Calculated properties

compound & space group & functional & remark & result & observed \\
\hline
WNiO$_4$ & C2/m & r²SCAN+U & - & frequency of the highest phonon mode 1049 cm-1; highest zone-centre LO frequency 1040 cm-1; phonon band center 391 cm-1; Debye temperature from the mean phonon frequency 750 K; largest phonon band gap 125 cm-1; zero-point energy (ZPE) 72.7 meV per atom & - \\
CoLiPO$_4$ & C2/c & r²SCAN+U & - & frequency of the highest phonon mode 1155 cm-1; highest zone-centre LO frequency 1155 cm-1; phonon band center 466 cm-1; Debye temperature from the mean phonon frequency 894 K; largest phonon band gap 259 cm-1; zero-point energy (ZPE) 86.7 meV per atom & - \\
marcasite-type RuTe$_2$ & Pnnm & DFT-r2SCAN & - & frequency of the highest phonon mode 267 cm-1; highest zone-centre LO frequency 267 cm-1; phonon band center 164 cm-1; Debye temperature from the mean phonon frequency 315 K; largest phonon band gap 0 cm-1; zero-point energy (ZPE) 30.6 meV per atom & - \\
Mg$_2$P$_2$Se$_6$ & R-3 & r²SCAN+rVV10 & - & frequency of the highest phonon mode 496 cm-1; phonon band center 205 cm-1; Debye temperature from the mean phonon frequency 394 K; largest phonon band gap 91 cm-1; zero-point energy (ZPE) 38.2 meV per atom; isochoric specific heat capacity (298 K) 0.385 J/(g K) & - \\
SrMo$_3$O$_{14}$P$_2$ & P2$_1$/m & r²SCAN+U & - & frequency of the highest phonon mode 1213 cm-1; highest zone-centre LO frequency 1213 cm-1; phonon band center 449 cm-1; Debye temperature from the mean phonon frequency 861 K; largest phonon band gap 42 cm-1; zero-point energy (ZPE) 83.5 meV per atom & - \\
CaNbF7 & P21/m & DFT-r2SCAN & - & frequency of the highest phonon mode 701 cm-1; highest zone-centre LO frequency 701 cm-1; phonon band center 302 cm-1; Debye temperature from the mean phonon frequency 579 K; largest phonon band gap 11 cm-1; zero-point energy (ZPE) 56.1 meV per atom & - \\
ThLiKSe$_3$ & Cmcm & r²SCAN+rVV10 & - & frequency of the highest phonon mode 424 cm-1; highest zone-centre LO frequency 424 cm-1; phonon band center 156 cm-1; Debye temperature from the mean phonon frequency 299 K; largest phonon band gap 102 cm-1; zero-point energy (ZPE) 29.0 meV per atom & - \\
Co(HSeO$_3$)$_2$·2H$_2$O & P2$_1$/c & r²SCAN+U+rVV10 & - & frequency of the highest phonon mode 3557 cm-1; highest zone-centre LO frequency 3557 cm-1; phonon band center 828 cm-1; Debye temperature from the mean phonon frequency 1588 K; largest phonon band gap 1542 cm-1; zero-point energy (ZPE) 154.0 meV per atom & - \\
ZnS & P3m1 & DFT-r2SCAN & - & frequency of the highest phonon mode 343 cm-1; highest zone-centre LO frequency 343 cm-1; phonon band center 214 cm-1; Debye temperature from the mean phonon frequency 411 K; largest phonon band gap 62 cm-1; zero-point energy (ZPE) 39.8 meV per atom & ZnS (ZnS structure): zone-centre LO phonon = 350 cm⁻¹ (infrared reflectivity oscillator fit); ZnS (cubic, F-43m): Debye temperature = 330 K \\
RuSr$_2$BaO$_5$ & Immm & DFT-r2SCAN & has imaginary modes; may be too low, without LO-TO splitting & frequency of the highest phonon mode 678 cm-1 & - \\
Cs$_2$GeF$_6$ & Fm-3m & DFT-r2SCAN & - & frequency of the highest phonon mode 618 cm-1; highest zone-centre LO frequency 618 cm-1; phonon band center 251 cm-1; Debye temperature from the mean phonon frequency 482 K; largest phonon band gap 103 cm-1; zero-point energy (ZPE) 46.7 meV per atom & - \\
HgYCsSe$_3$ & Cmcm & r²SCAN+rVV10 & - & frequency of the highest phonon mode 216 cm-1; highest zone-centre LO frequency 216 cm-1; phonon band center 108 cm-1; Debye temperature from the mean phonon frequency 208 K; largest phonon band gap 0 cm-1; zero-point energy (ZPE) 20.1 meV per atom & - \\
rock-salt InN & Fm-3m & DFT-r2SCAN & - & frequency of the highest phonon mode 568 cm-1; highest zone-centre LO frequency 556 cm-1; phonon band center 281 cm-1; Debye temperature from the mean phonon frequency 539 K; largest phonon band gap 0 cm-1; zero-point energy (ZPE) 52.2 meV per atom & InN (wurtzite, P63mc): zone-centre LO phonon = 590 cm⁻¹ (A1), Debye temperature = 660 K (calorimetric, calorimetry) \\
Cu$_3$Mn & Pm-3m & DFT-r2SCAN & - & frequency of the highest phonon mode 260 cm-1; phonon band center 165 cm-1; Debye temperature from the mean phonon frequency 317 K; largest phonon band gap 0 cm-1; zero-point energy (ZPE) 30.7 meV per atom; isochoric specific heat capacity (298 K) 0.384 J/(g K) & - \\
Ti$_3$Sc$_5$N$_8$ & R-3m & DFT-r2SCAN & - & frequency of the highest phonon mode 686 cm-1; phonon band center 393 cm-1; Debye temperature from the mean phonon frequency 753 K; largest phonon band gap 0 cm-1; zero-point energy (ZPE) 73.0 meV per atom; isochoric specific heat capacity (298 K) 0.613 J/(g K) & - \\
Sc$_2$MnCoO$_6$ & P2$_1$/c & r²SCAN+U & - & frequency of the highest phonon mode 706 cm-1; highest zone-centre LO frequency 701 cm-1; phonon band center 374 cm-1; Debye temperature from the mean phonon frequency 717 K; largest phonon band gap 0 cm-1; zero-point energy (ZPE) 69.5 meV per atom & - \\
Cu$_2$Mg$_2$Ba$_3$P$_4$ & P-3m1 & DFT-r2SCAN & may be too low, without LO-TO splitting & frequency of the highest phonon mode 356 cm-1 & - \\
Y(SeO3)F & P21/m & DFT-r2SCAN & - & frequency of the highest phonon mode 904 cm-1; highest zone-centre LO frequency 904 cm-1; phonon band center 326 cm-1; Debye temperature from the mean phonon frequency 625 K; largest phonon band gap 108 cm-1; zero-point energy (ZPE) 60.6 meV per atom & - \\
perovskite CoDyO$_3$ & - & r²SCAN+U & - & frequency of the highest phonon mode 694 cm-1; highest zone-centre LO frequency 694 cm-1; phonon band center 378 cm-1; Debye temperature from the mean phonon frequency 725 K; largest phonon band gap 43 cm-1; zero-point energy (ZPE) 70.2 meV per atom & - \\
Al$_2$CO & R-3m & DFT-r2SCAN & - & frequency of the highest phonon mode 931 cm-1; highest zone-centre LO frequency 931 cm-1; phonon band center 473 cm-1; Debye temperature from the mean phonon frequency 907 K; largest phonon band gap 0 cm-1; zero-point energy (ZPE) 88.0 meV per atom & - \\
molysite (FeCl$_3$) & - & r²SCAN+U+rVV10 & - & frequency of the highest phonon mode 346 cm-1; highest zone-centre LO frequency 339 cm-1; phonon band center 187 cm-1; Debye temperature from the mean phonon frequency 359 K; largest phonon band gap 0 cm-1; zero-point energy (ZPE) 34.8 meV per atom & Debye temperature = 225 K (effective value, from Fe-57 recoil-free fraction, Mössbauer Debye-Waller factor) \\
La2ScInO6 & P21/c & DFT-r2SCAN & - & frequency of the highest phonon mode 643 cm-1; phonon band center 298 cm-1; Debye temperature from the mean phonon frequency 571 K; largest phonon band gap 62 cm-1; zero-point energy (ZPE) 55.3 meV per atom; isochoric specific heat capacity (298 K) 0.385 J/(g K) & - \\
Mg2Ir5ZnB2 & P4/mbm & DFT-r2SCAN & - & frequency of the highest phonon mode 693 cm-1; phonon band center 240 cm-1; Debye temperature from the mean phonon frequency 461 K; largest phonon band gap 61 cm-1; zero-point energy (ZPE) 44.7 meV per atom; isochoric specific heat capacity (298 K) 0.198 J/(g K) & - \\
AlPO$_4$ & P2$_1$ & DFT-r2SCAN & - & frequency of the highest phonon mode 1282 cm-1; highest zone-centre LO frequency 1282 cm-1 & - \\
InMnBiO$_6$ & P-31c & r²SCAN+U & - & frequency of the highest phonon mode 679 cm-1; phonon band center 369 cm-1; Debye temperature from the mean phonon frequency 708 K; largest phonon band gap 57 cm-1; zero-point energy (ZPE) 68.6 meV per atom; isochoric specific heat capacity (298 K) 0.356 J/(g K) & - \\
Sc$_3$GeN & P4/mbm & DFT-r2SCAN & - & frequency of the highest phonon mode 513 cm-1; phonon band center 249 cm-1; Debye temperature from the mean phonon frequency 478 K; largest phonon band gap 44 cm-1; zero-point energy (ZPE) 46.4 meV per atom; isochoric specific heat capacity (298 K) 0.489 J/(g K) & - \\
MgSr$_2$BaSi$_2$O$_8$ & P-3m1 & DFT-r2SCAN & - & frequency of the highest phonon mode 1078 cm-1; highest zone-centre LO frequency 1078 cm-1; phonon band center 390 cm-1; Debye temperature from the mean phonon frequency 749 K; largest phonon band gap 300 cm-1; zero-point energy (ZPE) 72.6 meV per atom & - \\
scheelite VDyO$_4$ & - & DFT-r2SCAN & - & frequency of the highest phonon mode 921 cm-1; highest zone-centre LO frequency 920 cm-1; phonon band center 386 cm-1; Debye temperature from the mean phonon frequency 741 K; largest phonon band gap 223 cm-1; zero-point energy (ZPE) 71.9 meV per atom & - \\
Sr$_4$F$_9$ & I4/mmm & DFT-r2SCAN & has imaginary modes; may be too low, without LO-TO splitting & frequency of the highest phonon mode 356 cm-1 & - \\
GaCrF6 & R-3 & r²SCAN+U & - & frequency of the highest phonon mode 689 cm-1; highest zone-centre LO frequency 685 cm-1; phonon band center 326 cm-1; Debye temperature from the mean phonon frequency 626 K; largest phonon band gap 33 cm-1; zero-point energy (ZPE) 60.7 meV per atom & - \\
ZrBiSi$_2$O$_8$ & I-4m2 & DFT-r2SCAN & has imaginary modes; may be too low, without LO-TO splitting & frequency of the highest phonon mode 1012 cm-1 & - \\
Cd2(SO4)(OH)2 & C2/c & DFT-r2SCAN & - & frequency of the highest phonon mode 3674 cm-1; highest zone-centre LO frequency 3674 cm-1; phonon band center 645 cm-1; Debye temperature from the mean phonon frequency 1236 K; largest phonon band gap 2473 cm-1; zero-point energy (ZPE) 119.9 meV per atom & - \\